Relaxed structures from a DFT study of one Sc atom on free-standing monolayer 1T-HfS2 with one S vacancy in the upper face

They can include metastable forms and reference structures, such as a clean host or a free molecule. Learned potentials proposed many of the starting structures, and made any amorphous part.

A slab (Hf16S31Sc, net moment 1 μB), relaxed in r2SCAN+rVV10:
48
Lattice="14.5334 0 0 -7.2667 12.5863 0 0 0 17" pbc="T T F"
S 5.369 11.493 6.566
S 0.054 2.099 6.768
S 10.774 2.131 6.824
S 7.23 8.268 6.823
S -5.424 11.587 6.768
S 3.735 2.159 6.872
S -1.843 5.226 6.896
S 1.852 5.228 6.918
S 3.624 8.326 6.852
S -3.664 8.38 6.896
S -0.017 8.383 6.9
S -1.814 11.579 6.918
S 1.754 11.566 6.852
S 7.247 2.123 6.968
S 5.46 5.218 6.968
S 9.062 5.234 6.957
Hf 12.696 1.045 7.941
Hf 7.251 10.476 7.941
Hf 1.964 1.136 8.111
Hf 3.648 10.499 8.161
Hf 9.091 1.044 8.349
Hf -0.007 4.215 8.309
Hf -1.838 7.332 8.333
Hf 1.822 7.37 8.314
Hf 5.448 7.354 8.349
Hf -3.621 10.476 8.308
Hf 0.026 10.482 8.314
Hf 5.517 1.048 8.419
Hf 10.885 4.183 8.373
Hf 3.665 4.257 8.419
Hf 9.063 7.339 8.373
Hf 7.277 4.204 8.461
S 3.523 0.019 9.725
S 11.01 0.007 9.71
S 1.776 3.045 9.725
S 12.776 2.966 9.658
S 1.881 9.479 9.738
S 5.509 9.534 9.71
S 8.955 9.584 9.658
S 9.128 3.126 9.845
S -3.629 6.298 9.798
S -0.007 6.275 9.755
S 3.614 6.334 9.819
S 7.269 6.345 9.845
S -1.838 9.447 9.755
S 0.024 12.553 9.819
S 5.442 3.144 9.872
Sc 5.957 11.832 10.434

A slab (Hf16S31Sc, net moment 1 μB), relaxed in r2SCAN+rVV10:
48
Lattice="14.5334 0 0 -7.2667 12.5863 0 0 0 17" pbc="T T F"
S 0.105 2.174 6.63
S 5.436 11.408 6.629
S 10.701 2.213 6.739
S -5.43 11.527 6.826
S 3.7 2.163 6.92
S 1.895 5.25 6.923
S -1.841 5.255 6.92
S 3.667 8.321 6.922
S 7.244 8.301 6.921
S 0.007 8.387 6.941
S 1.793 11.553 6.918
S 7.221 2.142 6.987
S 9.024 5.262 6.988
S -3.662 8.365 6.951
S -1.809 11.575 6.951
S 5.464 5.237 7.072
Hf 12.675 1.073 7.656
Hf 1.861 1.077 8.124
Hf 7.265 10.44 8.126
Hf 0.035 4.225 8.239
Hf 3.625 10.445 8.236
Hf 9.054 1.08 8.33
Hf 10.859 4.205 8.332
Hf -3.624 10.483 8.349
Hf -1.822 7.345 8.37
Hf 1.809 7.347 8.397
Hf -0.004 10.492 8.37
Hf 5.462 1.047 8.456
Hf 3.642 4.203 8.47
Hf 7.263 4.197 8.532
Hf 5.449 7.332 8.468
Hf 9.09 7.333 8.457
S 11.124 0.05 9.604
S 12.788 2.925 9.606
S 3.492 0.019 9.752
S 7.301 0.002 9.839
S 1.701 3.018 9.756
S 9.152 3.107 9.847
S -0.01 6.229 9.785
S 10.916 6.262 9.839
S -1.831 9.448 9.804
S 1.868 9.482 9.784
S 5.502 9.605 9.756
S 8.996 9.554 9.752
S 5.42 3.131 9.933
S 3.596 6.316 9.896
S 7.265 6.329 9.933
Sc 13.443 0.624 10.371

A slab (Hf16S31Sc, net moment 1 μB), relaxed in r2SCAN+rVV10:
48
Lattice="14.5334 0 0 -7.2667 12.5863 0 0 0 17" pbc="T T F"
S -5.397 11.507 6.566
S -0.083 2.113 6.768
S 3.731 2.145 6.824
S 7.274 8.282 6.824
S 5.396 11.602 6.768
S 10.77 2.173 6.872
S -1.88 5.243 6.918
S 1.815 5.241 6.897
S -3.652 8.34 6.852
S -0.011 8.397 6.901
S 3.635 8.394 6.897
S -1.782 11.579 6.852
S 1.786 11.593 6.918
S 7.258 2.137 6.968
S 5.443 5.248 6.957
S 9.045 5.232 6.968
Hf 1.809 1.058 7.942
Hf 7.254 10.49 7.942
Hf 12.541 1.151 8.112
Hf -3.677 10.514 8.162
Hf 5.415 1.058 8.349
Hf -0.022 4.229 8.309
Hf 1.81 7.346 8.334
Hf -1.851 7.385 8.315
Hf 9.057 7.368 8.349
Hf -0.054 10.497 8.314
Hf 3.593 10.49 8.309
Hf 8.988 1.063 8.42
Hf 3.62 4.196 8.373
Hf 10.84 4.271 8.419
Hf 5.443 7.353 8.373
Hf 7.228 4.218 8.461
S 3.495 0.022 9.71
S 10.982 0.033 9.726
S 1.729 2.98 9.658
S 12.729 3.059 9.725
S -1.909 9.493 9.739
S 8.996 9.548 9.71
S 5.551 9.598 9.659
S 5.377 3.14 9.845
S -3.643 6.348 9.819
S -0.022 6.289 9.755
S 3.6 6.312 9.798
S 7.236 6.359 9.845
S 1.81 9.461 9.755
S -0.052 12.567 9.819
S 9.063 3.158 9.872
Sc -5.986 11.846 10.434

A slab (Hf16S31Sc, net moment 1 μB), relaxed in r2SCAN+rVV10:
48
Lattice="14.5334 0 0 -7.2667 12.5863 0 0 0 17" pbc="T T F"
Sc -0.002 0.001 6.533
S -0.002 2.243 7.395
S -5.327 11.467 7.395
S 5.323 11.467 7.395
S 3.628 2.097 7.51
S 10.901 2.097 7.51
S 7.265 8.396 7.51
S 7.265 2.109 7.601
S 5.457 5.24 7.601
S 9.072 5.24 7.6
S -1.842 5.255 7.561
S 1.838 5.255 7.562
S -3.639 8.367 7.562
S -0.002 8.392 7.568
S 3.635 8.367 7.562
S -1.798 11.554 7.562
S 1.794 11.554 7.562
Hf 1.846 1.068 8.885
Hf 12.683 1.068 8.884
Hf 7.264 10.454 8.885
Hf 5.45 1.039 9.021
Hf 9.079 1.039 9.02
Hf -0.002 4.228 8.987
Hf 3.623 4.204 9.02
Hf 10.907 4.204 9.02
Hf -1.818 7.344 9.011
Hf 1.814 7.344 9.011
Hf 5.437 7.347 9.02
Hf 9.092 7.347 9.02
Hf -3.608 10.474 8.987
Hf -0.002 10.489 9.011
Hf 3.604 10.474 8.987
Hf 7.265 4.196 9.068
S 3.543 0.006 10.399
S 10.987 0.006 10.399
S 1.775 3.069 10.399
S 12.754 3.068 10.399
S -0.002 6.28 10.447
S -1.831 9.448 10.447
S 1.827 9.448 10.447
S 5.496 9.515 10.399
S 9.033 9.515 10.399
S 7.265 -0.001 10.467
S 5.424 3.134 10.461
S 9.105 3.134 10.461
S -3.634 6.295 10.467
S 3.63 6.295 10.467
S 7.265 6.322 10.461

A slab (Hf16S31Sc, net moment 1 μB), relaxed in r2SCAN+rVV10:
48
Lattice="14.5334 0 0 -7.2667 12.5863 0 0 0 17" pbc="T T F"
Sc 7.265 10.458 6.372
S 3.75 2.151 7.51
S 10.779 2.151 7.512
S -1.838 5.252 7.599
S 1.833 5.252 7.598
S 7.265 8.349 7.607
S -0.002 8.39 7.605
S -1.837 11.529 7.646
S 1.833 11.529 7.646
S -0.002 1.999 7.661
S 7.265 2.116 7.654
S 5.464 5.276 7.653
S 9.066 5.276 7.654
S -3.659 8.401 7.668
S 3.654 8.401 7.668
S -5.53 11.522 7.69
S 5.527 11.522 7.691
Hf 2.048 1.225 8.873
Hf 12.481 1.225 8.875
Hf -0.002 4.223 9.015
Hf 5.513 1.045 9.097
Hf 9.016 1.045 9.098
Hf 7.264 4.212 9.13
Hf 3.674 4.274 9.1
Hf 10.855 4.273 9.103
Hf -1.802 7.331 9.052
Hf 1.798 7.331 9.051
Hf -0.002 10.491 9.057
Hf 5.386 7.302 9.181
Hf 9.142 7.302 9.181
Hf 7.264 10.219 9.225
Hf -3.57 10.452 9.154
Hf 3.565 10.451 9.154
S 1.808 3.092 10.448
S 12.722 3.092 10.45
S 3.554 0.037 10.457
S 10.975 0.037 10.458
S 5.438 3.143 10.536
S 9.091 3.142 10.537
S -0.002 6.26 10.49
S -1.798 9.417 10.547
S 1.793 9.416 10.547
S -3.596 6.292 10.602
S 3.592 6.291 10.6
S 7.264 6.287 10.555
S -5.411 9.443 10.628
S 5.406 9.442 10.627
S -0.003 12.567 10.575

A slab (Hf16S31Sc, net moment 1 μB), relaxed in r2SCAN+rVV10:
48
Lattice="14.5334 0 0 -7.2667 12.5863 0 0 0 17" pbc="T T F"
Sc 5.433 9.41 6.462
S 10.775 2.146 7.448
S 7.307 8.205 7.398
S 3.785 2.186 7.45
S 3.558 8.332 7.496
S 5.475 11.589 7.504
S -0.001 2.025 7.608
S 7.272 2.101 7.599
S -1.831 5.247 7.58
S 1.825 5.238 7.583
S 9.077 5.212 7.578
S 5.461 5.261 7.583
S -3.64 8.399 7.565
S -0.007 8.384 7.574
S -1.823 11.55 7.603
S 1.84 11.518 7.585
S -5.568 11.558 7.67
Hf 2.078 1.216 8.748
Hf 12.471 1.175 8.781
Hf 7.224 10.169 8.885
Hf 9.047 1.021 9.036
Hf 0 4.218 8.998
Hf 9.061 7.336 9.03
Hf -1.829 7.353 9.022
Hf 3.712 10.445 9.042
Hf -3.648 10.468 9.021
Hf 0.029 10.453 8.998
Hf 5.533 1.037 9.057
Hf 7.272 4.235 9.076
Hf 3.679 4.317 9.057
Hf 10.86 4.285 9.064
Hf 1.808 7.351 9.051
Hf 5.43 7.37 9.062
S 10.976 0.039 10.417
S 3.561 0.065 10.391
S 1.824 3.064 10.385
S 12.7 3.066 10.38
S 9.048 9.446 10.44
S 9.092 3.134 10.469
S 5.441 3.152 10.469
S -3.638 6.311 10.499
S -0.009 6.271 10.472
S 3.613 6.311 10.516
S 7.262 6.297 10.497
S -1.834 9.45 10.456
S 1.817 9.458 10.458
S 5.501 9.478 10.538
S 0.015 12.573 10.495

A slab (Hf16S31Sc, net moment 1 μB), relaxed in r2SCAN+rVV10:
48
Lattice="14.5334 0 0 -7.2667 12.5863 0 0 0 17" pbc="T T F"
Sc -0.002 0.002 6.464
S 3.78 2.185 7.442
S 10.749 2.184 7.44
S 7.264 8.22 7.442
S -0.002 2.117 7.566
S 7.265 2.116 7.632
S 5.464 5.237 7.631
S 9.065 5.237 7.629
S -1.825 5.252 7.595
S 1.822 5.252 7.597
S -3.633 8.383 7.597
S -0.001 8.392 7.596
S 3.629 8.383 7.597
S -5.437 11.53 7.569
S -1.81 11.541 7.598
S 1.805 11.541 7.597
S 5.432 11.529 7.567
Hf 2.093 1.213 8.761
Hf 12.436 1.212 8.76
Hf 7.264 10.167 8.762
Hf -1.808 7.348 9.039
Hf 1.804 7.349 9.039
Hf -0.001 10.478 9.041
Hf 5.512 1.02 9.076
Hf 9.019 1.02 9.076
Hf -0.003 4.214 9.058
Hf 7.264 4.196 9.141
Hf 3.636 4.268 9.075
Hf 10.892 4.266 9.072
Hf 5.389 7.303 9.076
Hf 9.14 7.303 9.074
Hf -3.619 10.479 9.059
Hf 3.615 10.481 9.057
S 3.553 0.064 10.425
S 10.975 0.065 10.425
S 12.697 3.05 10.425
S 1.831 3.05 10.425
S 5.541 9.476 10.425
S 8.987 9.476 10.425
S 5.429 3.137 10.508
S 9.101 3.137 10.507
S -3.622 6.301 10.533
S -0.003 6.282 10.495
S 3.618 6.302 10.536
S 7.265 6.316 10.507
S -1.829 9.446 10.496
S 1.825 9.447 10.496
S -0.001 12.572 10.536

A slab (Hf16S31Sc, net moment 1 μB), relaxed in r2SCAN+rVV10:
48
Lattice="14.5334 0 0 -7.2667 12.5863 0 0 0 17" pbc="T T F"
S -0.622 2.428 6.22
S 10.518 2.221 6.715
S 1.778 5.3 6.687
S -2.168 5.431 6.823
S -0.098 8.404 6.947
S 7.23 2.109 7.048
S 5.426 5.258 7.031
S 3.67 8.379 6.971
S 1.786 11.458 6.977
Sc 1.433 1.609 7.11
S 3.829 1.925 7.138
S 8.852 5.314 7.116
S 7.258 8.361 7.136
S 5.694 11.521 7.104
S -3.809 8.572 7.315
S -1.963 11.366 7.293
Hf 12.348 1.282 7.857
Hf -0.23 4.37 7.956
Hf 3.478 4.261 8.282
Hf 1.752 7.33 8.284
S -5.513 12.078 8.299
Hf 8.968 0.979 8.44
Hf 10.696 4.252 8.374
Hf -1.902 7.368 8.426
Hf 3.608 10.489 8.375
Hf 5.338 7.235 8.534
Hf 0.035 10.405 8.523
Hf 5.776 0.795 8.615
Hf 7.093 4.088 8.59
Hf 7.214 10.218 8.618
Hf 9.035 7.276 8.704
Hf -3.549 10.48 9.086
S 1.429 3.013 9.264
S 12.685 3.061 9.497
S 11.035 0.097 9.649
Hf 3.152 1.305 9.556
S -0.052 6.183 9.681
S 1.916 9.33 9.844
S 5.145 2.99 9.89
S 9.035 3.111 9.888
S 3.462 6.188 9.864
S 7.104 6.218 10.031
S 10.888 6.188 9.974
S 5.382 9.432 9.969
S -1.632 9.245 10.093
S 0.278 12.405 10.102
S 8.962 9.356 10.212
S -2.919 12.199 10.78

A slab (Hf16S31Sc, net moment 1 μB), relaxed in r2SCAN+rVV10:
48
Lattice="14.5334 0 0 -7.2667 12.5863 0 0 0 17" pbc="T T F"
S 5.424 10.76 6.221
S -5.32 11.636 6.788
S 3.649 8.094 6.896
S 7.34 8.17 6.906
S 3.672 2.188 7.03
S -3.54 8.384 7.025
S -1.673 11.677 6.968
S 7.441 2.228 7.136
S 0.053 8.45 7.11
S 2.101 11.76 7.109
S 5.493 5.139 7.155
S 1.663 5.212 7.349
S 9.202 5.27 7.318
Hf 11.826 0.056 7.446
S -1.729 5.264 7.501
S 11.205 2.403 7.736
Hf 7.228 10.448 7.914
Hf -3.554 10.533 8.294
Hf 2.075 0.996 8.381
Hf 3.688 10.114 8.384
Hf 0.178 10.62 8.408
Hf 5.596 1.128 8.466
Hf 5.501 7.306 8.476
Hf 3.642 4.254 8.624
Hf 1.933 7.441 8.56
Hf 9.1 7.466 8.573
Hf -1.765 7.581 8.623
S 14.094 0.361 8.703
Hf 9.1 1.251 8.719
Hf 7.305 4.281 8.715
Hf 10.86 4.518 9.044
Hf -0.019 4.666 9.141
S 5.668 9.516 9.707
S -5.521 9.718 9.684
S 3.66 0.027 9.863
Sc 12.42 1.696 9.892
S 1.707 2.963 9.895
S -1.764 9.709 9.882
S 3.681 12.365 9.863
S 7.263 0.061 9.968
S 5.439 3.145 10.028
S 3.715 6.314 10.022
S 1.821 9.513 9.95
S 7.302 6.42 10.052
S -3.622 6.727 10.175
S 9.052 3.243 10.313
S 0.081 6.721 10.283
S -1.794 3.886 10.779

A slab (Hf16S31Sc, net moment 1 μB), relaxed in r2SCAN+rVV10:
48
Lattice="14.5334 0 0 -7.2667 12.5863 0 0 0 17" pbc="T T F"
Sc -1.292 2.884 6.857
S 7.249 2.154 7.04
S 9.09 5.281 7.041
S -3.656 8.439 7.04
S -0.015 8.432 7.029
S 3.653 8.42 7.036
S -1.848 11.597 7.036
S 1.809 11.591 7.029
S 5.423 5.288 7.104
S 7.25 8.454 7.104
S 10.97 2.037 7.172
S 3.492 2.139 7.197
S 1.771 5.215 7.185
S -1.694 5.276 7.172
S -5.521 11.701 7.196
S 5.488 11.653 7.184
Hf 5.496 1.098 8.481
Hf 9.055 1.077 8.527
Hf 7.269 4.228 8.526
Hf 10.798 4.295 8.53
Hf -1.82 7.414 8.527
Hf 9.092 7.385 8.526
Hf 1.818 7.47 8.47
Hf -3.617 10.485 8.48
Hf -0.031 10.547 8.454
Hf 3.559 10.485 8.47
Hf 3.684 4.27 8.604
Hf 5.455 7.38 8.567
Hf 7.263 10.47 8.604
Hf 1.941 1.018 8.808
Hf 12.561 0.79 8.944
Hf 0.182 4.52 8.945
S -1.725 3.134 9.693
S 7.214 0.027 9.949
S -1.831 9.533 9.949
S 1.785 9.498 9.924
S 5.489 3.166 9.967
S 9.067 3.197 9.984
S -3.649 6.343 9.984
S 7.274 6.33 9.961
S 3.609 6.381 9.988
S -5.412 9.458 9.966
S 5.397 9.478 9.988
S -3.555 12.581 10.049
S 1.877 3.199 10.143
S 0.015 6.607 10.126
S 3.405 12.478 10.126
S -7.247 12.569 10.143
